First-principles data

Formula; Symmetry; System; Method; ΔE_RPA (top − best non-top site) for H adsorption [eV]
ScPt2 (001) surface; I4_1/amd; -; the study of adsorption in the RPA (on RPBE's orbitals and structures); -0.49
Mg4HfPd4Al (010) surface; Cmmm; sites: 2; the study of adsorption in the RPA (on RPBE's orbitals and structures); 0.22